First-principles data

We ran PBEsol on ThTiI6 [R3] and found that its frontier d-band width W is 0.31 eV, its dominant hopping parameter t for the frontier d bands is 0.036 eV and its frontier d-level spread is 0.02 eV.
We ran PBEsol on tetragonal Cs7F11Fe2 [I4/mmm] and found that its frontier d-band width W is 1.80 eV, its dominant hopping parameter t for the frontier d bands is 0.265 eV and its frontier d-level spread is 0.80 eV.
When orthorhombic F3FeRb [Cmmm] is calculated with PBEsol, the frontier d-band width W is 2.24 eV, the dominant hopping parameter t for the frontier d bands is 0.287 eV and the frontier d-level spread is 0.82 eV.
When rhombohedral barium manganate(V) [R-3m] is calculated with PBEsol, the frontier d-band width W is 0.55 eV, the dominant hopping parameter t for the frontier d bands is 0.059 eV and the frontier d-level spread is 0.00 eV.
When AgHCl3 [Pnma] (bands: r2scan) is calculated with r²SCAN, the frontier d-band width W is 1.80 eV, the dominant hopping parameter t for the frontier d bands is 0.185 eV and the frontier d-level spread is 0.00 eV.
We ran r²SCAN on double perovskite strontium cobalt tungstate [I4/m] (bands: r2scan) and found that its frontier d-band width W is 3.06 eV, its dominant hopping parameter t for the frontier d bands is 0.146 eV and its frontier d-level spread is 2.02 eV.
We ran PBEsol on rhombohedral vanadium(III) chloride [R-3] and found that its frontier d-band width W is 0.77 eV, its dominant hopping parameter t for the frontier d bands is 0.148 eV, its dimension of the network formed by the dominant hoppings t_ij is 2 and its frontier d-level spread is 0.06 eV.
We ran PBEsol on monoclinic copper(II) fluoride [P2_1/c] and found that its frontier d-band width W is 1.40 eV, its dominant hopping parameter t for the frontier d bands is 0.129 eV and its frontier d-level spread is 0.00 eV.